We ran HISS on a phosphorus–oxygen defect pair (P_Si–Oᵢ) in quartz (silicon dioxide) [#154] (total magnetization (μB): 0 for q = +1, 1 for q = 0, metastable minimum for q = 0) (remark: a lower electronic state was found; one vibration describes it poorly; from an extrapolated curve; such values missed their lab check) and found that its dimensionless Huang–Rhys coupling constant S for the defect relaxing in charge state 0 from its charge +1 geometry is 130.